- AlCu₃Pt₄ [I4/mmm, #139]: HSE12s DOS near E_F (about ±0.2 eV) 0.268 states/eV per atom
- Cu₄AuCa₂As₃ [P-4m2, #115]: LAK DOS near E_F (about ±0.2 eV) 0.281 states/eV per atom
- Al₅NiPdSr [Imm2, #44]: PET-OMat-S (machine-learned potential) bulk modulus B_0 74 GPa
- C₇H₄BrNS [P2₁, #4], at 4.5 GPa: rVV10 V/N 10.3 Å³ per atom